Relaxed structures from a DFT study of these cases:
- N on O's site with added H near the interface of amorphous HfO2 on amorphous In3GaZn2O8
- N on O's site near the interface of amorphous HfO2 on amorphous In3GaZn2O8

They can include metastable forms and reference structures, such as a clean host or a free molecule. Learned potentials proposed many of the starting structures, and made any amorphous part.

A periodic cell (Ga10HHf40In30NO159Zn20, charge +6), relaxed in r2SCAN:
261
Lattice="11 0 0 0 11 0 0 0 26.6804" pbc="T T T"
O 5.199 3.328 0.034
In 1.645 9.253 0.283
O 4.259 5.808 0.379
O 5.014 10.951 0.532
Ga 0.741 4.112 0.712
O 3.387 8.278 0.774
In 9.569 1.823 0.922
O 10.38 5.441 0.895
Zn 4.89 1.767 1.089
O 0.218 7.793 1.181
O 6.948 5.416 1.413
O 7.369 9.63 1.498
Zn 6.852 7.483 1.58
In 9.565 9.353 1.82
O 0.466 2.659 1.883
O 0.634 10.201 1.908
In 1.755 0.965 1.973
Zn 5.655 4.085 1.974
O 1.828 5.035 2.023
In 4.751 9.5 2.006
Zn 7.143 0.442 2.17
In 3.558 6.532 2.162
O 9.169 0.385 2.434
In 8.756 5.218 2.358
Ga 0.602 6.432 2.426
O 8.689 7.417 2.365
O 3.431 2.133 2.47
O 6.25 2.221 2.507
O 8.993 3.164 2.771
O 5.279 7.628 2.874
O 3.051 10.441 2.985
Zn 2.922 3.814 3.26
O 1.977 7.318 3.332
O 4.547 4.941 3.368
O 5.713 10.674 3.594
O 10.475 5.684 3.7
In 1.474 9.257 3.698
Zn 4.208 0.888 3.804
Zn 7.525 2.443 3.913
In 10.852 3.476 3.888
O 10.276 9.14 4.023
O 0.598 1.32 4.078
In 9.888 0.181 4.427
O 7.804 5.497 4.358
In 9.1 7.371 4.525
In 5.75 6.366 4.601
O 7.936 0.655 4.882
O 1.832 3.658 4.936
O 7.15 7.901 5.194
In 6.619 9.826 5.251
O 3.489 1.24 5.602
O 3.812 6.69 5.59
O 6.944 3.027 5.744
O 9.688 3.468 5.684
O 1.883 9.27 5.769
In 1.485 1.582 5.9
Ga 8.005 4.549 5.927
In 2.668 5.088 6.255
Ga 3.311 8.276 6.354
O 10.734 0.152 6.45
O 6.134 5.361 6.521
O 9.91 7.742 6.462
O 4.733 9.537 6.481
Zn 0.177 9.174 6.703
Ga 4.387 0.292 6.83
In 7.742 1.391 6.833
Zn 5.436 3.493 7.018
O 7.497 10.333 7.134
O 0.986 5.314 7.384
O 5.627 1.422 7.502
In 10.544 3.848 7.574
O 8.728 5.124 7.61
O 0.966 2.248 7.836
O 3.639 3.954 7.814
Ga 9.239 6.902 7.892
Zn 6.207 6.432 8.02
O 2.842 7.619 8.043
O 9.015 2.13 8.299
O 3.163 10.992 8.371
In 10.565 0.585 8.52
O 7.667 7.518 8.732
O 0.527 9.628 8.691
Zn 1.456 6.361 8.895
O 6.337 3.646 8.965
In 7.384 9.636 9.005
Zn 2.299 2.929 9.127
N 2.703 0.82 9.279
O 10.51 6.989 9.275
In 2.422 9.111 9.345
Zn 5.856 1.74 9.436
In 8.252 3.709 9.634
O 9.268 10.106 9.748
O 10.306 4.276 9.763
In 4.526 4.463 9.781
O 5.399 6.379 9.814
O 4.21 2.367 10.121
O 6.956 0.437 10.203
O 2.706 5.638 10.248
O 2.371 0.227 10.296
Ga 10.552 8.785 10.253
O 10.826 1.156 10.52
H 4.887 9.103 10.603
Ga 9.937 5.961 10.812
O 1.319 8.062 10.828
O 6.36 9.016 10.788
O 3.902 9.104 10.836
In 7.109 7.066 11.001
O 1.847 3.014 11.09
O 8.155 5.287 11.148
In 8.927 0.632 11.281
In 3.849 7.093 11.261
O 9.21 7.736 11.314
O 8.611 2.704 11.514
In 10.774 3.055 11.563
Ga 6.228 10.592 11.818
Zn 0.887 0.409 12.122
O 4.188 4.257 12.098
In 3.829 2.121 12.153
In 2.098 4.821 12.174
O 10.962 5.257 12.182
O 10.827 9.755 12.161
O 5.704 1.274 12.5
O 5.538 6.847 12.545
O 7.907 10.587 12.778
Zn 8.1 4.031 12.886
In 1.258 8.294 12.913
O 2.716 6.67 13.095
O 10.685 1.564 13.158
In 9.172 8.804 13.175
O 2.516 0.887 13.256
Ga 5.154 5.217 13.346
O 5.327 10.027 13.555
O 6.447 4.046 13.795
O 1.275 3.864 13.901
O 10.664 7.429 13.898
O 7.738 7.681 14.026
Zn 5.931 8.213 14.012
Zn 3.463 10.387 14.324
Hf 6.383 0.653 14.439
O 9.242 4.438 14.373
Hf 10.953 5.501 14.424
O 2.321 8.781 14.617
Hf 1.185 1.993 14.759
Zn 9.851 0.708 14.867
O 4.373 5.358 15.016
O 5.003 1.979 15.125
O 0.574 10.933 15.295
O 8.144 0.272 15.359
Hf 3.171 7.049 15.423
Zn 8.261 6.729 15.589
O 4.916 8.098 15.625
O 10.506 2.419 15.712
Hf 5.779 3.896 15.814
O 1.489 5.933 15.78
O 2.447 2.402 16.237
O 7.436 2.648 16.195
O 9.953 5.901 16.228
O 3.117 10.751 16.215
O 5.862 10.851 16.228
O 6.998 5.382 16.377
Hf 9.182 3.819 16.467
Hf 1.386 9.729 16.729
Hf 4.302 1.206 16.959
O 7.631 7.943 17.036
O 2.516 7.894 17.231
Hf 5.813 8.958 17.248
O 10.806 8.278 17.339
Hf 7.789 0.862 17.357
O 4.679 3.412 17.388
O 0.11 4.128 17.579
O 9.507 10.681 17.641
Hf 0.612 6.385 17.66
Hf 1.983 3.331 17.944
O 9.196 2.099 18.188
O 8.582 4.622 18.213
Hf 9.058 8.796 18.335
O 5.965 1.295 18.361
Hf 7.059 6.031 18.372
O 5.288 7.406 18.401
O 4.484 9.961 18.509
O 7.237 10.034 18.514
O 1.31 10.684 18.459
O 3.341 1.901 18.71
O 2.168 5.211 18.679
O 0.86 2.14 19.11
Hf 10.481 0.567 19.245
O 5.964 4.852 19.385
Hf 3.614 8.179 19.44
Hf 5.24 3.025 19.502
Hf 10.028 3.684 19.452
O 10.659 5.887 19.481
O 8.333 7.191 19.485
O 1.501 7.736 19.719
O 10.023 9.487 19.976
Hf 2.505 0.686 20.147
Hf 5.903 10.738 20.072
O 6.827 2.456 20.533
Hf 1.518 5.791 20.635
O 9.805 1.943 20.675
O 8.704 4.514 20.742
O 3.616 6.582 20.664
O 4.512 1.049 20.761
O 2.708 9.719 20.754
O 5.067 9.052 20.898
O 0.622 0.188 21.004
O 0.477 3.994 21.013
O 4.265 3.691 21.173
Hf 9.275 6.358 21.164
Hf 0.695 9.072 21.203
O 7.342 10.675 21.394
O 2.28 1.93 21.75
O 0.103 6.98 21.861
Hf 7.479 3.498 22.027
Hf 0.289 2.139 22.09
O 7.998 7.617 22.093
Hf 4.381 5.489 22.243
O 6.388 5.203 22.401
O 2.246 5.604 22.524
Hf 3.904 9.129 22.621
Hf 4.137 2.163 22.702
Hf 8.191 9.524 22.677
O 1.963 8.551 22.822
O 10.209 9.393 22.799
O 4.158 0.032 23.14
O 8.817 5.376 23.103
O 6.184 2.35 23.274
O 8.919 2.588 23.258
O 4.817 7.365 23.277
O 0.593 0.663 23.735
O 4.045 4.055 23.674
O 0.443 3.243 23.807
Hf 7.197 6.607 23.795
Hf 1.376 6.848 23.8
O 7.227 8.655 24.272
O 8.604 10.893 24.279
Hf 9.712 4.158 24.5
O 3.227 1.853 24.625
Hf 7.519 1.666 24.673
Hf 10.497 10.251 24.693
O 10.925 5.888 24.842
O 3.704 9.172 24.869
O 6.098 0.188 24.952
O 5.72 5.801 25.035
O 2.798 6.275 25.051
O 0.56 8.473 25.249
Hf 4.087 0.089 25.272
Hf 1.165 1.898 25.278
O 7.998 3.497 25.453
O 8.373 6.315 25.532
Hf 3.819 4.357 25.644
Hf 4.462 7.389 25.645
Hf 7.244 9.855 26.089
O 10.811 0.569 26.205
O 10.549 3.134 26.176
Hf 10.082 7.088 26.228
O 2.111 3.547 26.291
Zn 6.892 4.83 26.262
O 9.245 9.079 26.267
O 2.341 0.307 26.526
O 6.015 8.264 26.612
O 7.871 0.947 26.656

A periodic cell (Ga10HHf40In30NO159Zn20, charge +6), relaxed in r2SCAN:
261
Lattice="11 0 0 0 11 0 0 0 26.6804" pbc="T T T"
O 5.171 3.34 0.065
In 1.646 9.263 0.302
O 4.269 5.822 0.386
O 4.984 10.976 0.569
Ga 0.748 4.112 0.715
O 3.396 8.299 0.803
In 9.581 1.828 0.915
O 10.386 5.442 0.903
Zn 4.853 1.787 1.135
O 0.233 7.788 1.188
O 6.95 5.442 1.425
O 7.371 9.632 1.504
Zn 6.852 7.511 1.601
In 9.597 9.358 1.819
O 0.483 2.658 1.883
In 1.764 0.96 2.018
Zn 5.654 4.114 1.99
O 1.836 5.031 2.038
In 4.746 9.526 2.045
O 0.673 10.181 1.969
Zn 7.146 0.458 2.125
In 3.569 6.549 2.159
O 9.194 0.384 2.414
In 8.762 5.238 2.365
Ga 0.622 6.44 2.441
O 8.696 7.447 2.39
O 6.278 2.25 2.472
O 3.432 2.133 2.566
O 9.02 3.184 2.784
O 5.28 7.649 2.913
O 3.053 10.438 3.081
Zn 2.929 3.839 3.311
O 4.544 4.982 3.415
O 2.006 7.288 3.379
O 5.717 10.705 3.618
O 10.485 5.701 3.705
In 1.531 9.216 3.813
Zn 4.189 0.873 3.908
Zn 7.54 2.427 3.877
In 10.878 3.512 3.885
O 0.611 1.384 4.094
O 10.331 9.142 4.053
In 9.93 0.186 4.397
O 7.812 5.552 4.354
In 9.09 7.406 4.533
In 5.729 6.398 4.643
O 7.973 0.64 4.836
O 1.857 3.729 5.016
O 7.133 7.912 5.279
In 6.616 9.859 5.283
O 3.457 1.237 5.704
O 7.025 3.024 5.692
O 9.769 3.57 5.718
In 1.46 1.629 5.933
Ga 8.051 4.551 5.879
O 3.875 6.76 5.935
O 1.937 9.18 5.925
O 10.728 0.19 6.448
In 2.703 5.106 6.365
O 9.959 7.755 6.44
O 6.123 5.274 6.481
O 4.8 9.63 6.578
Ga 3.409 8.375 6.679
Zn 0.177 9.229 6.741
In 7.834 1.398 6.771
Ga 4.368 0.356 6.982
Zn 5.488 3.463 7.034
O 7.574 10.355 7.127
O 5.727 1.48 7.425
In 10.553 4.022 7.616
O 8.678 5.191 7.583
O 1.156 5.396 7.677
O 0.865 2.326 7.805
O 3.656 3.888 7.908
Zn 6.353 6.415 7.9
Ga 9.209 6.968 7.853
O 8.972 2.157 8.314
In 10.531 0.657 8.543
O 3.171 8.043 8.573
O 3.552 0.153 8.703
O 7.664 7.593 8.691
O 0.511 9.732 8.698
In 7.342 9.646 8.988
Zn 2.089 3.06 9.067
O 6.285 3.528 9.124
Zn 1.502 6.63 9.123
Zn 5.99 1.619 9.35
O 10.408 7.011 9.253
N 3.079 1.196 9.566
In 8.246 3.652 9.712
O 5.621 6.231 9.679
In 2.302 9.593 9.679
O 10.282 4.267 9.767
In 4.513 4.437 9.815
O 9.233 10.125 9.773
O 4.19 1.927 10.056
O 6.995 0.351 10.241
Ga 10.467 8.786 10.237
O 2.915 5.823 10.325
O 10.867 1.202 10.534
In 4.215 7.484 10.572
O 2.669 0.463 10.676
O 1.186 8.009 10.683
O 6.01 8.923 10.662
Ga 9.929 5.948 10.785
O 1.896 3.149 10.999
In 7.14 7.071 11.055
O 8.165 5.275 11.158
O 9.153 7.744 11.324
In 9.011 0.6 11.407
O 8.656 2.678 11.567
In 10.841 3.083 11.674
O 3.262 8.993 11.714
Ga 6.176 10.495 11.741
O 4.247 4.076 11.994
Zn 0.923 0.386 12.107
In 2.192 4.906 12.118
O 0.008 5.298 12.123
O 10.844 9.732 12.118
In 3.786 2.001 12.24
H 3.965 9.425 12.244
O 5.391 6.826 12.389
O 5.673 1.177 12.457
O 7.834 10.461 12.745
In 1.346 8.265 12.829
Zn 8.175 4.055 12.908
O 10.615 1.446 13.149
Ga 5.156 5.184 13.21
In 9.191 8.763 13.206
O 2.472 0.854 13.376
O 2.256 6.448 13.479
O 5.215 9.919 13.478
O 1.222 3.732 13.744
O 6.484 4.08 13.726
O 10.684 7.484 13.913
O 7.676 7.598 13.925
Zn 5.845 8.086 13.97
O 9.364 4.479 14.333
Hf 6.329 0.536 14.387
Hf 0.102 5.56 14.393
Zn 3.397 10.32 14.438
O 2.276 8.736 14.672
Hf 1.151 1.954 14.774
Zn 9.823 0.65 14.915
O 4.384 5.321 14.89
O 5.035 1.961 15.05
O 8.084 0.262 15.332
O 0.541 10.899 15.321
Hf 3.107 6.952 15.412
Zn 8.281 6.728 15.536
O 4.866 8.032 15.606
O 10.464 2.381 15.724
Hf 5.814 3.895 15.739
O 1.524 5.741 15.932
O 2.437 2.437 16.2
O 7.472 2.68 16.189
O 9.995 5.933 16.193
O 5.763 10.79 16.166
O 7.011 5.386 16.328
O 3.059 10.775 16.283
Hf 9.216 3.867 16.421
Hf 1.349 9.682 16.74
Hf 4.293 1.244 16.91
O 7.615 7.934 16.992
O 2.45 7.839 17.247
Hf 5.777 8.918 17.216
Hf 7.777 0.889 17.342
O 4.724 3.401 17.323
O 10.769 8.27 17.355
O 0.055 4.101 17.602
O 9.481 10.676 17.62
Hf 0.596 6.391 17.697
Hf 1.929 3.328 17.927
O 9.157 2.063 18.243
O 8.571 4.614 18.187
O 5.94 1.277 18.315
Hf 7.05 6.009 18.338
Hf 9.012 8.796 18.325
O 5.264 7.366 18.376
O 4.47 9.9 18.511
O 7.202 10.024 18.475
O 1.274 10.652 18.475
O 3.326 1.917 18.676
O 2.143 5.161 18.73
O 0.84 2.114 19.107
Hf 10.449 0.544 19.25
O 5.954 4.833 19.361
Hf 3.596 8.143 19.434
Hf 5.226 3.014 19.473
Hf 9.988 3.661 19.458
O 10.635 5.863 19.5
O 8.307 7.177 19.465
O 1.476 7.703 19.723
O 9.991 9.474 19.973
Hf 5.875 10.7 20.045
Hf 2.483 0.672 20.11
O 6.804 2.433 20.512
O 4.491 1.021 20.728
O 9.787 1.923 20.698
O 8.665 4.507 20.737
Hf 1.495 5.76 20.657
O 3.599 6.557 20.674
O 2.692 9.702 20.741
O 5.051 9.021 20.899
O 0.61 0.171 21.005
O 0.446 3.972 21.027
O 4.277 3.672 21.173
Hf 9.256 6.349 21.155
Hf 0.68 9.058 21.193
O 7.319 10.644 21.371
O 2.275 1.914 21.729
O 0.084 6.966 21.873
Hf 7.451 3.471 22.014
Hf 0.287 2.121 22.086
O 7.982 7.612 22.086
Hf 4.373 5.469 22.247
O 6.381 5.189 22.407
O 2.236 5.584 22.543
Hf 3.891 9.123 22.612
Hf 4.123 2.139 22.69
Hf 8.179 9.518 22.669
O 1.948 8.544 22.818
O 10.197 9.386 22.797
O 4.167 0.02 23.143
O 8.817 5.376 23.103
O 6.17 2.325 23.274
O 8.889 2.584 23.264
O 4.797 7.36 23.287
O 0.596 0.648 23.742
O 4.04 4.034 23.68
O 0.425 3.223 23.81
Hf 7.199 6.595 23.793
Hf 1.374 6.845 23.804
O 7.228 8.644 24.274
O 8.595 10.885 24.284
Hf 9.7 4.15 24.495
O 3.209 1.829 24.617
Hf 7.508 1.662 24.68
Hf 10.495 10.239 24.687
O 10.927 5.877 24.846
O 3.685 9.174 24.883
O 6.091 0.177 24.98
O 5.719 5.798 25.038
O 2.796 6.278 25.067
Hf 4.082 0.086 25.288
Hf 1.161 1.889 25.283
O 0.563 8.468 25.259
O 7.988 3.493 25.467
O 8.378 6.306 25.536
Hf 3.816 4.368 25.645
Hf 4.465 7.397 25.642
Hf 7.257 9.841 26.087
O 10.811 0.554 26.209
O 10.548 3.136 26.18
Hf 10.091 7.077 26.23
O 2.11 3.551 26.284
Zn 6.896 4.842 26.274
O 9.252 9.068 26.277
O 2.34 0.318 26.559
O 6.017 8.266 26.616
O 7.875 0.941 26.665

A periodic cell (Ga10HHf40In30NO159Zn20, charge +5, net moment 1 μB), relaxed in r2SCAN:
261
Lattice="11 0 0 0 11 0 0 0 26.6804" pbc="T T T"
O 5.185 3.335 0.045
In 1.644 9.264 0.294
O 4.264 5.82 0.372
O 4.999 10.971 0.545
Ga 0.742 4.118 0.708
O 3.393 8.295 0.77
In 9.571 1.832 0.928
O 10.377 5.444 0.889
Zn 4.878 1.782 1.123
O 0.225 7.796 1.174
O 6.948 5.433 1.408
O 7.372 9.645 1.493
Zn 6.85 7.504 1.585
In 9.577 9.368 1.823
O 0.471 2.666 1.878
O 0.648 10.198 1.93
In 1.75 0.97 2.009
Zn 5.66 4.106 1.988
O 1.831 5.042 2.015
In 4.742 9.522 2.021
In 3.561 6.546 2.15
Zn 7.145 0.453 2.175
O 9.176 0.396 2.439
In 8.753 5.238 2.363
Ga 0.609 6.442 2.425
O 8.691 7.436 2.353
O 3.43 2.135 2.517
O 6.277 2.251 2.487
O 9.001 3.183 2.77
O 5.273 7.646 2.87
O 3.043 10.439 3.025
Zn 2.923 3.834 3.279
O 1.989 7.316 3.33
O 4.542 4.971 3.379
O 5.712 10.708 3.588
O 10.474 5.709 3.693
In 1.486 9.242 3.756
Zn 4.181 0.876 3.868
Zn 7.532 2.449 3.914
In 10.851 3.505 3.89
O 10.283 9.151 4.013
O 0.591 1.356 4.081
In 9.898 0.187 4.442
O 7.799 5.534 4.351
In 9.08 7.404 4.52
In 5.725 6.407 4.622
O 7.949 0.676 4.883
O 1.825 3.715 4.945
O 7.128 7.941 5.172
In 6.589 9.868 5.274
O 3.455 1.233 5.647
O 6.963 3.043 5.73
O 9.718 3.546 5.695
O 3.824 6.747 5.715
O 1.871 9.199 5.825
In 1.467 1.64 5.911
Ga 8.01 4.569 5.913
In 2.659 5.126 6.292
O 10.77 0.168 6.451
O 6.133 5.37 6.497
O 9.868 7.796 6.452
Ga 3.332 8.328 6.517
O 4.743 9.587 6.494
In 7.737 1.403 6.844
Zn 0.183 9.181 6.776
Ga 4.312 0.309 6.94
Zn 5.437 3.499 6.999
O 7.509 10.342 7.128
O 5.627 1.442 7.47
O 1.022 5.485 7.454
In 10.574 3.996 7.582
O 8.702 5.163 7.593
O 0.926 2.377 7.791
O 3.651 3.97 7.782
Ga 9.155 6.954 7.861
Zn 6.156 6.434 7.999
O 9.001 2.134 8.302
O 2.972 7.791 8.278
In 10.603 0.642 8.509
O 3.2 10.941 8.453
O 7.587 7.554 8.703
O 0.502 9.655 8.738
O 6.338 3.655 8.943
Zn 1.478 6.509 9.007
In 7.268 9.646 8.992
Zn 2.326 2.823 9.117
O 10.375 7.004 9.248
N 2.486 0.783 9.284
Zn 5.812 1.75 9.403
In 8.244 3.706 9.626
In 2.387 9.244 9.585
O 9.18 10.087 9.742
O 10.29 4.287 9.758
In 4.513 4.465 9.767
O 5.429 6.354 9.814
O 4.178 2.418 10.055
O 6.909 0.435 10.169
Ga 10.475 8.78 10.213
O 2.78 5.69 10.291
O 2.512 0.227 10.491
O 10.777 1.177 10.5
O 1.184 7.897 10.718
O 6.068 8.971 10.719
Ga 9.92 5.964 10.799
In 7.118 7.114 10.972
O 1.83 3.021 11.093
O 8.139 5.298 11.135
In 8.881 0.629 11.242
In 4 7.132 11.232
O 9.155 7.746 11.336
O 8.593 2.703 11.518
In 10.761 3.059 11.567
O 3.298 9.032 11.691
Ga 6.173 10.54 11.724
Zn 0.926 0.404 12.014
In 3.741 2.058 12.049
O 4.189 4.199 12.105
O 10.88 9.727 12.105
In 2.122 4.834 12.162
O 10.961 5.253 12.162
H 4.017 9.488 12.175
O 5.606 1.186 12.454
O 5.606 6.797 12.569
O 7.84 10.542 12.717
In 1.361 8.274 12.825
Zn 8.102 4.064 12.872
O 10.712 1.529 13.129
O 2.746 6.619 13.15
In 9.239 8.818 13.175
O 2.503 0.894 13.306
Ga 5.141 5.159 13.342
O 5.222 9.94 13.505
O 6.467 4.025 13.811
O 1.265 3.866 13.888
O 10.733 7.437 13.855
Zn 5.942 8.17 14.032
O 7.783 7.787 14.102
Hf 6.323 0.562 14.371
O 9.248 4.48 14.362
Hf 10.98 5.52 14.402
Zn 3.368 10.381 14.365
Hf 1.183 1.998 14.728
O 2.274 8.755 14.663
Zn 9.846 0.717 14.824
O 4.39 5.332 15.024
O 5.068 1.956 15.131
O 8.109 0.361 15.297
O 0.553 10.932 15.313
Hf 3.166 7.016 15.403
Zn 8.289 6.739 15.595
O 4.915 8.06 15.639
O 10.491 2.423 15.686
Hf 5.81 3.892 15.819
O 1.502 5.894 15.802
O 2.454 2.384 16.214
O 9.98 5.918 16.222
O 5.847 10.793 16.191
O 7.469 2.71 16.282
O 3.106 10.736 16.253
O 7.007 5.404 16.375
Hf 9.214 3.846 16.453
Hf 1.366 9.706 16.714
Hf 4.312 1.196 16.939
O 7.632 7.931 17.058
Hf 5.813 8.939 17.247
Hf 7.798 0.884 17.327
O 2.503 7.858 17.252
O 10.8 8.272 17.347
O 4.665 3.404 17.376
O 0.122 4.118 17.577
O 9.502 10.677 17.613
Hf 0.635 6.389 17.662
Hf 1.999 3.322 17.921
O 9.214 2.079 18.206
O 8.608 4.63 18.214
O 5.969 1.284 18.332
Hf 9.052 8.801 18.337
Hf 7.077 6.025 18.368
O 5.291 7.39 18.414
O 4.49 9.942 18.514
O 7.239 10.037 18.508
O 1.301 10.667 18.46
O 3.347 1.885 18.694
O 2.179 5.19 18.693
O 0.876 2.134 19.104
Hf 10.484 0.561 19.228
Hf 10.042 3.676 19.447
O 5.978 4.829 19.366
Hf 3.611 8.166 19.425
Hf 5.239 3.013 19.485
O 10.673 5.873 19.488
O 8.346 7.187 19.491
O 1.497 7.724 19.724
O 10.02 9.494 19.975
Hf 2.505 0.675 20.129
Hf 5.91 10.73 20.061
O 6.827 2.437 20.52
Hf 1.524 5.777 20.635
O 4.516 1.042 20.747
O 9.818 1.935 20.678
O 8.712 4.502 20.743
O 3.619 6.578 20.667
O 2.713 9.71 20.747
O 5.077 9.051 20.901
O 0.629 0.183 21
O 0.483 3.985 21.022
O 4.277 3.687 21.167
Hf 9.285 6.348 21.161
Hf 0.699 9.07 21.197
O 7.346 10.67 21.392
O 2.289 1.923 21.739
O 0.107 6.976 21.867
Hf 7.476 3.485 22.011
Hf 0.3 2.131 22.084
O 8.008 7.613 22.091
Hf 4.386 5.484 22.242
O 6.394 5.199 22.394
O 2.251 5.6 22.528
Hf 3.91 9.132 22.611
Hf 4.139 2.156 22.694
Hf 8.198 9.521 22.672
O 1.967 8.552 22.819
O 10.216 9.392 22.797
O 4.166 0.033 23.138
O 8.823 5.377 23.103
O 6.185 2.343 23.269
O 8.912 2.587 23.255
O 4.821 7.366 23.275
O 0.602 0.658 23.738
O 4.05 4.05 23.673
O 0.44 3.235 23.806
Hf 7.203 6.605 23.79
Hf 1.379 6.851 23.795
O 7.233 8.655 24.267
O 8.607 10.892 24.276
Hf 9.714 4.155 24.494
O 3.224 1.848 24.62
Hf 7.521 1.668 24.671
Hf 10.501 10.249 24.691
O 10.929 5.888 24.84
O 3.708 9.178 24.866
O 6.099 0.19 24.961
O 5.723 5.801 25.03
O 2.802 6.282 25.048
O 0.566 8.475 25.249
Hf 4.088 0.094 25.279
Hf 1.166 1.895 25.283
O 7.995 3.502 25.449
O 8.375 6.319 25.528
Hf 3.821 4.364 25.641
Hf 4.469 7.398 25.638
Hf 7.255 9.858 26.086
O 10.811 0.566 26.206
O 10.548 3.135 26.174
Hf 10.086 7.088 26.226
O 2.109 3.557 26.28
Zn 6.893 4.836 26.264
O 9.252 9.082 26.266
O 2.341 0.317 26.535
O 6.022 8.271 26.604
O 7.882 0.952 26.65
